[ωB97X-D3(BJ)] TS for gas-phase protolytic ligand exchange between Zn(C2H5)2 and HN(CH3)2 forming Zn(N(CH3)2)(C2H5) with release of C2H6, singlet reaction channel: H-C distance (forming bond) = 1.45 Å, H-C Mayer bond order (forming bond) = 0.49
[ωB97X-D3(BJ)] the gas-phase reaction Hf(CH3O)3Cp + Si(OH)(NH2)3 → Hf(OSi(NH2)3)(CH3O)3 + CpH, second reactant: a molecular model of a silanol on nitride; surface modeled: silicon nitride: H-C distance (new bond in the second product) = 1.11 Å, H-C Mayer bond order (new bond in the second product) = 0.92
[ωB97X-D3(BJ)] precomplex for the vapor-phase conversion of Al(CH3)3 and Si(OH)(CH3)(OSiH3)2 into Al(OSi(CH3)(OSiH3)2)(CH3)2 and CH4, singlet; second reactant: a molecular model of a silanol beside a methyl; surface modeled: a low-k organosilicate: H-C distance (bond that the reaction forms) = 2.85 Å, H-C Mayer bond order (bond that the reaction forms) = 0.00
[ωB97X-D3(BJ)] transition state of the gas-phase reaction Hf(CH3)2Cp2 + Si(NH2)4 → Hf(NHSi(NH2)3)(CH3)2Cp + CpH, singlet path; second reactant: a molecular model of an amino group; surface modeled: silicon nitride (remark: another of the model's groups binds in the highest saddle, which may lie too low): H-C distance (forming bond) = 1.39 Å, H-C Mayer bond order (forming bond) = 0.53
[ωB97X-D3(BJ)] intermediate in the Ir(SiH3)(CO)3 + CH3CHCH2 channel of the gas-phase Ir(CH2CHCH2)(CO)3 + SiH4 reaction, singlet spin state, its reacting bonds limited to the old iridium–carbon and the new iridium–silicon: H-C distance (bond that the reaction forms) = 2.61 Å, H-C Mayer bond order (bond that the reaction forms) = 0.03
[ωB97X-D3(BJ)] gas-phase reaction RuCp2 + Si(OH)(NH2)3 → Ru(OSi(NH2)3)Cp + CpH, second reactant: a molecular model of a silanol on nitride; surface modeled: silicon nitride: H-C distance (new bond in the second product) = 1.11 Å, H-C Mayer bond order (new bond in the second product) = 0.92
[ωB97X-D3(BJ)] the product complex of the gas-phase reaction Hf(CH3O)(MeCp)2(CH3) + Si(OH)(NH2)3 → Hf(OSi(NH2)3)(CH3O)(MeCp)(CH3) + MeCpH, singlet; second reactant: a molecular model of a silanol on nitride; surface modeled: silicon nitride; MeCpH: 1-methylcyclopentadiene: H-C distance (bond that the reaction forms) = 1.11 Å, H-C Mayer bond order (bond that the reaction forms) = 0.90
[ωB97X-D3(BJ)] product complex for the gas-phase protonolysis reaction Ir(CH2CHCH2)(CO)3 + N2H4 → Ir(NH2NH)(CO)3 + CH3CHCH2, total electron spin 0: H-C distance (bond that the reaction forms) = 1.10 Å, H-C Mayer bond order (bond that the reaction forms) = 0.95
[ωB97X-D3(BJ)] the transition state of the gas-phase silylation Al(CH3CH(CH3)O)(CH3)2 + SiH4 → Al(CH3CH(CH3)O)(SiH3)(CH3) + CH4, singlet path: H-C distance (forming bond) = 1.51 Å, H-C Mayer bond order (forming bond) = 0.32
[ωB97X-D3(BJ)] gas-phase protolysis Pt(MeCp)(CH3)3 + CH3OH → Pt(CH3O)(CH3)3 + MeCpH, MeCpH: 1-methylcyclopentadiene: H-C distance (new bond in the second product) = 1.11 Å, H-C Mayer bond order (new bond in the second product) = 0.92
[ωB97X-D3(BJ)] product complex of the gas-phase protolysis Rh(cod)Cp + HI → Rh(cod)I + CpH, singlet; cod: 1,5-cyclooctadiene: H-C distance (bond that the reaction forms) = 1.09 Å, H-C Mayer bond order (bond that the reaction forms) = 0.95
[ωB97X-D3(BJ)] gas-phase protonolysis TS for AlH(CH3)2 + HCl → AlH(CH3)Cl + CH4, singlet reaction channel: H-C distance (forming bond) = 1.67 Å, H-C Mayer bond order (forming bond) = 0.19
[ωB97X-D3(BJ)] activated complex in the gas-phase addition reaction between MoO2I2 and HCHO that gives Mo(HCOO)(OH)I2, singlet pathway, elementary step 2 of 2: H-C distance (bond that the reaction breaks) = 1.47 Å, H-C Mayer bond order (bond that the reaction breaks) = 0.48, H-O distance (bond that the reaction forms) = 1.32 Å, H-O Mayer bond order (bond that the reaction forms) = 0.44, C-O distance (bond that the reaction forms) = 1.33 Å, C-O Mayer bond order (bond that the reaction forms) = 1.05
[ωB97X-D3(BJ)] the transition state of the gas-phase protolysis Co(CH2CHCH2)(CO)3 + CH3OH → Co(CH3O)(CO)3 + CH3CHCH2, singlet path: H-C distance (forming bond) = 1.39 Å, H-C Mayer bond order (forming bond) = 0.54
[ωB97X-D3(BJ)] transition state of the gas-phase reaction Al(CH3CH(CH3)O)(CH3)2 + SiH3NHSiH3 → Al(CH3CH(CH3)O)(N(SiH3)2)(CH3) + CH4, singlet path; second reactant: a molecular model of an imide bridge; surface modeled: silicon nitride: H-C distance (forming bond) = 1.47 Å, H-C Mayer bond order (forming bond) = 0.42
[ωB97X-D3(BJ)] the reactant complex of the gas-phase protolysis WH2Cp2 + HCOOH → WH2(HCOO)Cp + CpH, singlet: H-C distance (bond that the reaction forms) = 2.74 Å, H-C Mayer bond order (bond that the reaction forms) = 0.00
[ωB97X-D3(BJ)] transition state of the gas-phase reaction Hf(CH3)2Cp2 + Si(OH)(NH2)3 → Hf(OSi(NH2)3)(CH3)2Cp + CpH, singlet path; second reactant: a molecular model of a silanol on nitride; surface modeled: silicon nitride: H-C distance (forming bond) = 1.39 Å, H-C Mayer bond order (forming bond) = 0.50
[ωB97X-D3(BJ)] product complex of the gas-phase protolysis WH2Cp2 + HI → WH2CpI + CpH, total electron spin 0: H-C distance (bond that the reaction forms) = 1.10 Å, H-C Mayer bond order (bond that the reaction forms) = 0.95
[ωB97X-D3(BJ)] transition state of the gas-phase reaction Ru(cyclo[CHCHCHCHN])(EtCp) + Si(OH)(NH2)3 → Ru(cyclo[CHCHCHCHN])(OSi(NH2)3) + EtCpH, singlet path; second reactant: a molecular model of a silanol on nitride; surface modeled: silicon nitride; EtCpH: 1-ethylcyclopentadiene (remark: another of the model's groups binds in the highest saddle, which may lie too low): H-C distance (forming bond) = 1.40 Å, H-C Mayer bond order (forming bond) = 0.50
[ωB97X-D3(BJ)] transition state of the gas-phase silylation RuCp2 + SiH4 → Ru(SiH3)Cp + CpH, singlet pathway, elementary step 1 of 2: H-C distance (bond that the reaction forms) = 2.63 Å, H-C Mayer bond order (bond that the reaction forms) = 0.00